Simulation summary

With optB88-vdW//rev-vdW-DF2, we obtain for cyclo[CH(SiCl<sub>3</sub>)CHCHCHCH]* ⟶ (Cp)* + SiCl<sub>3</sub>* on CoSi<sub>2</sub>(111) with Si termination (remark: the same calculation in rev-vdW-DF2 missed its lab check) an activation barrier from the adsorbed reactant of 1.32 eV and an energy of the transition state relative to the gas-phase reactant of 0.47 eV.
Calculations on the dissociation of adsorbed CH<sub>3</sub>CHC into adsorbed CH<sub>2</sub>CHC and H on Co(0001) with RPBE//rev-vdW-DF2 yield an activation barrier from the adsorbed reactant of 1.13 eV.
With rev-vdW-DF2, we obtain for CH<sub>2</sub>OH* → CHOH* + H* on Al/Ir-terminated IrAl(110) (remark: this method missed its lab check) an activation barrier from the adsorbed reactant of 0.61 eV.
With r2SCAN+rVV10//rev-vdW-DF2, we obtain for *SiCl<sub>2</sub>OCH(CH<sub>2</sub>N(CH<sub>3</sub>)<sub>2</sub>)(CH<sub>3</sub>) → *SiClOCH(CH<sub>2</sub>N(CH<sub>3</sub>)<sub>2</sub>)(CH<sub>3</sub>) + *Cl on NiSi(111) (Ni/Si-term.) (remark: the same calculation in rev-vdW-DF2 missed its lab check) an activation barrier from the adsorbed reactant of 0.17 eV.
Calculations on Al(CH<sub>3</sub>)* dissociation into Al* and CH<sub>3</sub>* on Rh(211) with r2SCAN+rVV10//rev-vdW-DF2 (remark: the same calculation in rev-vdW-DF2 missed its lab check; the slab's lower magnetic state isn't used) yield an activation barrier from the adsorbed reactant of 0.36 eV.
With RPBE//rev-vdW-DF2, we obtain for splitting of chemisorbed CH<sub>3</sub>OH into adsorbed CH<sub>3</sub>O and a hydrogen adatom on Si-terminated TaSi<sub>2</sub>(10-12) (remark: the surface itself rearranges) an activation barrier from the adsorbed reactant of 0.69 eV and an energy of the transition state relative to the gas-phase reactant of 0.65 eV.
Calculations on CH<sub>3</sub>F* ⟶ CH<sub>3</sub>* + F* at the Si-terminated (011) facet of RhSi (MnP structure type, lattice constants b < a < c) with RPBE//rev-vdW-DF2 (remark: a structure isn't fully relaxed) yield an activation barrier from the adsorbed reactant of 0.58 eV and an energy of the transition state relative to the gas-phase reactant of 0.67 eV.
With RPBE//rev-vdW-DF2, we obtain for TiH(NH)F* → Ti(NH)F* + H* on N/Ti-terminated TiN(100) an activation barrier from the adsorbed reactant of 1.51 eV.
With optB88-vdW//rev-vdW-DF2, we obtain for Ta(NH<sub>2</sub>)Br* isomerization to Ta(HBr)(NH)* on ε-TaN(10-11) (N termination) (remark: the same calculation in rev-vdW-DF2 missed its lab check; only an estimate, as no saddle converged) an activation barrier from the adsorbed reactant of 2.68 eV.
With rev-vdW-DF2, we obtain for CH<sub>2</sub>CH* → CH<sub>2</sub>C* + H* on Si-terminated TiSi(210) (b < c < a) (remark: this method missed its lab check) an activation barrier from the adsorbed reactant of 0.85 eV.
With r2SCAN+rVV10//rev-vdW-DF2, we obtain for the dissociation of adsorbed Si<sub>2</sub>H<sub>6</sub> into adsorbed SiH<sub>3</sub>SiH<sub>2</sub> and H on Cl-precovered Mo(110) (5.3 Cl atoms per nm²) (1.12 nm² of surface per periodic cell) (remark: the same calculation in rev-vdW-DF2 missed its lab check on clean surfaces' barriers; an adsorbate has partly split; it may split as it lands; the top lies below the separated reactants or products) an activation barrier from the adsorbed reactant of 0.04 eV.
Calculations on Al(CH<sub>2</sub>CHCH<sub>2</sub>)I* → AlI* + CH<sub>2</sub>CHCH<sub>2</sub>* on Al/Ni-terminated NiAl(110) with r2SCAN+rVV10//rev-vdW-DF2 (remark: the same calculation in rev-vdW-DF2 missed its lab check; the saddle has no imaginary mode on a rigid slab) yield an activation barrier from the adsorbed reactant of 0.28 eV.
With RPBE//rev-vdW-DF2, we obtain for the reaction Al(acac)* → Al* + acac* on Al-terminated θ-CuAl2(001) (acac: acetylacetonate) (remark: the surface itself rearranges; DFT didn't follow the whole path) an activation barrier from the adsorbed reactant of 0.63 eV.
Calculations on the reaction CH<sub>2</sub>CHCH<sub>2</sub>(a) → CH<sub>2</sub>CHCH(a) + H(a) on IrSi(011), Si termination, b < a < c axis convention with rev-vdW-DF2 (remark: this method missed its lab check) yield an activation barrier from the adsorbed reactant of 1.11 eV.
With rev-vdW-DF2, we obtain for the reaction SiHN(CH<sub>3</sub>)<sub>2</sub>* → N(CH<sub>3</sub>)<sub>2</sub>* + SiH* on Ru/Si-terminated CsCl-type RuSi(110) (remark: this method missed its lab check) an activation barrier from the adsorbed reactant of 1.11 eV.
Calculations on the reaction AlH2(acac)* → AlH(acac)* + H* on Ru(0001) (acac: acetylacetonate) with optB88-vdW//rev-vdW-DF2 (remark: the same calculation in rev-vdW-DF2 missed its lab check) yield an activation barrier from the adsorbed reactant of 0.08 eV and an energy of the transition state relative to the gas-phase reactant of -3.26 eV.